Simulation summary

According to PET-OMAD-S (machine-learned potential), TiNbSi4 in F222 has a compression modulus of 149 GPa.

According to DFT (r2SCAN), Pb substituting for Ag in Y4Ag in I4/m (1 in 5) has a mean density of states in a window of roughly ±0.4 eV centred on E_F of 1.282 states/eV per atom.

At the DFT (r2SCAN) level, a neutral In vacancy (site 1 of 2) in Pt12PdIn3 in P4/mmm (32-atom cell, from the pure elements) shows a defect formation energy of 2.85 eV.

According to PET-OMat-S (machine-learned potential), Co2PdNi in I-4m2 has a ΔE_f of 0.05 eV per atom.